Simulation summary

Mg4ZrN4 [P-1] was studied in HSE06 with spin-orbit coupling where it matters, at 300 K, where its density-of-states mass of the holes in HSE06 equals 4.09 mₑ.
BaPbS2 [Amm2] (carriers: holes) was studied in HSE06 with spin-orbit coupling where it matters, at 300 K, where its density-of-states mass of the holes in HSE06 equals 0.80 mₑ.
Mg4InSbTe4 [Imm2] (carriers: holes) was studied in HSE06 with spin-orbit coupling where it matters, at 300 K, where its density-of-states mass of the holes in HSE06 equals 0.94 mₑ.
AgGeH2SI3 [Cc] (carriers: holes) was studied in HSE06 with spin-orbit coupling where it matters, at 300 K, where its density-of-states mass of the holes in HSE06 equals 0.58 mₑ.
Within HSE06 with spin-orbit coupling where it matters, at 300 K, Tl3SbS3 [R3m] is found to have a density-of-states mass of the holes in HSE06 of 1.44 mₑ.
Cu3Ga3Si5P8S4 [I-4] (carriers: holes) was studied in HSE06 with spin-orbit coupling where it matters, at 300 K, where its density-of-states mass of the holes in HSE06 equals 1.35 mₑ.
MgZn2BeTe4 [Pmn2_1] (carriers: holes) was studied in HSE06 with spin-orbit coupling where it matters, at 300 K, where its density-of-states mass of the holes in HSE06 equals 0.51 mₑ.
Within HSE06 with spin-orbit coupling where it matters, at 300 K, Mg6ZnAlSbTe7 [Pm] (carriers: holes) is found to have a density-of-states mass of the holes in HSE06 of 0.83 mₑ.
Within HSE06 with spin-orbit coupling where it matters, at 300 K, MgBe2N2 [P-3m1] is found to have a density-of-states mass of the holes in HSE06 of 1.84 mₑ.
GaAl3N4 [Cmcm] was studied in HSE06 with spin-orbit coupling where it matters, at 300 K, where its density-of-states mass of the holes in HSE06 equals 2.27 mₑ.
Within HSE06 with spin-orbit coupling where it matters, at 300 K, CdBeSe2 [I-42d] is found to have a density-of-states mass of the holes in HSE06 of 0.64 mₑ.
Within HSE06 with spin-orbit coupling where it matters, at 300 K, MgPH [C2] is found to have a density-of-states mass of the holes in HSE06 of 2.06 mₑ.
Within HSE06 with spin-orbit coupling where it matters, at 300 K, InAlP2 [Pmc21] is found to have a density-of-states mass of the holes in HSE06 of 0.67 mₑ.
Within HSE06 with spin-orbit coupling where it matters, at 300 K, AgIn3P2Te2 [P-4m2] is found to have a density-of-states mass of the holes in HSE06 of 0.30 mₑ.
Ca2BiBr [I4_1/amd] (carriers: holes) was studied in HSE06 with spin-orbit coupling where it matters, at 300 K, where its density-of-states mass of the holes in HSE06 equals 0.72 mₑ.
Within HSE06 with spin-orbit coupling where it matters, at 300 K, Mg9Sb2AsN3 [P4/mmm] is found to have a density-of-states mass of the holes in HSE06 of 0.44 mₑ.